First-principles data

Calculations on Sb adatom on free-standing 1H-MoTe2 monolayer with a Mo monovacancy with RPBE on r2SCAN+rVV10 geometries (remark: not checked against measurements; a trap on the path costs more to leave; leaving the opening costs more) yield a through-sheet diffusion barrier from where the atom lands of 1.08 eV.
Calculations on the reaction O-H* + O-Fe(C5H5)* → (O)2Fe* + CpH (later ligand exchange; following O-H* + FeCp2 → O-Fe(C5H5)* + CpH; the grafted Fe is bonded to one O and one OH of the surface) on amorphous SiO2 with a surface OH concentration of 4.1 per nm² (1.45 nm² cell) with ωB97M-V//r2SCAN+rVV10 (remark: not checked against measurements; its electronic state is in doubt; may be largely strain; one patch of a glass that a learned potential made; the path was followed in a higher electronic state) yield a ΔE_r to the adsorbed product state, prior to desorption of -0.32 eV.
With r2SCAN ΔSCF on HSE06 geometries, we obtain for a Ge atom (bonded to 4 O at 1.65 to 1.81 Å; 1.7 Å from the defect's centre; 4.2 Å into the amorphous GeO2 from the interface) at an O dangling bond (backed by one Ge) (charge -1; 5.1 Å into the amorphous GeO2 from the interface) in a stack of GeO2-covered Ge(001) (remark: atoms' shifts narrowly missed their lab check; one small model of the interface; includes this model's interface dipole) a ΔE_B(Ge 2p) referenced to the mean E_B inside the Ge without the defect of 0.26 eV.
With PBEsol on r2SCAN geometries, we obtain for In on Si's site in MoSi2 (I4/mmm) (rich limits set by the pure elements or spontaneous vacancies, ignoring other compounds) (remark: not checked against measurements; may not be converged with the cell's size) an In impurity formation energy in the Mo-rich limit, referenced to bulk In of 1.46 eV and an In impurity formation energy in the Si-rich limit, referenced to bulk In of 2.36 eV.
With HSE06 hybrid DFT, we obtain for the complex formed by substitutional Sn and substitutional Al in cubic diamond (carbon) (charge 0, spin 1/2, about Cs symmetry, nucleus: C with 3 C at 1.47 to 1.53 Å and 1 Al at 1.81 Å, 2.21 Å from the atom with the most spin) an A_iso(¹³C) of 122 MHz, a ¹³C anisotropic hyperfine parameter b (A∥ = a + 2b) of 42.7 MHz, a local spin population from Voronoi analysis of 0.335 electrons, an atomic s spin population ρ_s (PAW sphere) of 0.024 electrons and a PAW-sphere p spin population of the atom of 0.228 electrons.
With transition-state theory on HSE06-D3(BJ)//r2SCAN+rVV10, we obtain for the reaction O-H* + FeCp2 → O-Fe(C5H5)* + CpH (first ligand exchange) on hydroxylated α-Al2O3(0001), with 15.3 bridging OH per nm² (1.37 nm² cell) (remark: r2SCAN+rVV10 missed its lab check on barriers; a spin crossing wasn't calculated; its electronic state is in doubt) a lg(k/s⁻¹), adsorbed state → TS, at 100 °C of -26.0, a lg(k/s⁻¹), adsorbed state → TS, at 200 °C of -17.4, a lg(k/s⁻¹), adsorbed state → TS, at 300 °C of -11.9 and a lg(k/s⁻¹), adsorbed state → TS, at 400 °C of -7.9.
Calculations on a surface Zn atom (bonded to O and 2 F, and to O of the adsorbate; 0.9 Å below the adsorbate-free surface's top heavy atom) beside intact adsorbed MeOH on fluorinated ZnO(10-10) surface of wurtzite, 11.9 F per nm² (coverage 0.75 per nm²) with PBEsol ΔSCF on r2SCAN+rVV10 geometries (remark: its lab check passed, but had no case like this; the surface is metastable, as it has a lower form) yield a ΔE_B(Zn 2p3/2) relative to the substrate line of -0.02 eV.
With PBE0-D3(BJ) on r2SCAN+rVV10 geometries, we obtain for the reaction As-Se + HF → As-F + H-Se of one molecule with one As-Se bond in As2Se3 (amorphous) (at one 2.4 Å bond picked as typical, with the attacked As bonded to 3 Se, and the leaving Se to 2 As at an angle of 100° to the bond) (remark: a learned potential made the glass) a calculated E_LUMO − E_HOMO at Γ for the starting cell without the molecule of 2.62 eV, a calculated cell bandgap at the Γ point with the molecule adjacent, prior to reaction of 2.60 eV and a calculated supercell band gap at Γ in the product state of 2.59 eV.
With DD-PBE0 on HSE06 geometries, we obtain for the complex formed by the H interstitial and a C-on-O substitution in cubic indium oxide (charge 0, spin 1/2, about C1 symmetry, nucleus: In with 5 O at 2.12 to 2.22 Å, 1 H at 2.21 Å and 1 C at 2.48 Å, 2.48 Å from the atom with the most spin) (remark: this charge is never the stable one) a C_Q(¹¹⁵In) of 199 MHz and a local spin population from Voronoi analysis of 0.028 electrons.
Calculations on an O atom (bonded to 1 Ga and 2 Zn; 3.06 Å from the defect) at an O vacancy holding one H (charge +1; as H on metal; the missing O was bonded to 2 Ga and 1 Zn; nearest metals Zn at 1.9 Å, Ga at 2.0 Å, Ga at 2.5 Å, Ga at 3.1 Å and Ga at 3.2 Å) in amorphous gallium zinc oxide with an atomic Ga:Zn ratio of 2:1 with r2SCAN meta-GGA (remark: such values missed their lab check; a learned potential made the glass) yield a ¹⁷O QCC (C_Q) of 5.54 MHz and an EFG asymmetry parameter η of 0.60.
With r2SCAN-D4/SMD//B3LYP-D4, we obtain for the aqueous cleavage of the Si-Si bond of SiF3-SiH2CH3 (a cluster model of carbon-doped silicon) by HF (3 further explicit waters, etchant at 1 mol/L, associative path) (remark: this method missed its lab check) a Gibbs energy change ΔG for forming the prereaction complex from the separated reactants at 25 °C of 26.4 kJ/mol, a Gibbs energy of activation for TS1 measured from the separated reactants (Si-F formation and H transfer, 25 °C) of 22.7 kJ/mol, a G(adduct intermediate) − G(separated reactants) at 25 °C of 9.9 kJ/mol, a free energy of the second transition state (Si–Si bond breaking, 2 hydrogen transfers) with respect to the isolated reactants at 25 °C of 102.7 kJ/mol and a ΔG_PC relative to isolated reactants (T = 25 °C) of -106.0 kJ/mol.
Calculations on AlHCl2/D0_23-ZrAl3(110) (Al-terminated) with detailed balance with unit sticking on optB88-vdW//rev-vdW-DF2 (remark: the same calculation in rev-vdW-DF2 missed its lab check on binding energies) yield a log10 k_des (s⁻¹) at 200 °C of -4.7, a log10 k_des (s⁻¹) at 300 °C of -1.0 and a log10 k_des (s⁻¹) at 400 °C of 1.6.
Calculations on the complex formed by an O-site vacancy and a W-on-Hf substitution in monoclinic hafnium oxide (on the O site with 4 Hf neighbours at a mean 2.20 Å, net spin 2 μB at charge +2 and 1 μB at charge +1, in a metastable form at charge +2) with HISS (remark: such values missed their lab check) yield a classical (Franck-Condon) emission energy for radiative electron capture at charge +2 of 1.61 eV and a vertical defect-to-conduction-band transition energy, initial charge +1 of 3.97 eV.
Calculations on substitutional Na in Al (aluminum) (Fm-3m, No. 225) with optB86b-vdW on r2SCAN geometries (remark: not checked against measurements) yield a solution energy of Na relative to bulk Na of 0.82 eV.
Calculations on the band of the in-plane vibration of H bonded to three Mo (mixed with the up-and-down vibration of H bonded to three Mo; the higher in wavenumber of 2 such; one mode per cell) at the reacting site after the step NMe2* → MeN=CH2* + H* (earlier: NMe2 is adsorbed alone) on bare Mo(110) (1.1 nm² cell) with r2SCAN+rVV10 (remark: not checked against measurements; the product may have lower forms) yield a surface-normal component of the infrared intensity per cell of 0.2 km/mol.
With transition-state theory on RPBE with r2SCAN+rVV10's prefactor, we obtain for a single Zr adatom on Rh(100) (remark: the same calculation in r2SCAN+rVV10 missed its lab check on barriers) a site-to-site jump frequency per path along the easiest direction at 25 °C of 0.65 s⁻¹, a site-to-site jump frequency per path along the easiest direction at 100 °C of 210 s⁻¹, a site-to-site jump frequency per path along the easiest direction at 250 °C of 150000 s⁻¹ and a site-to-site jump frequency per path along the easiest direction at 400 °C of 5.8e+06 s⁻¹.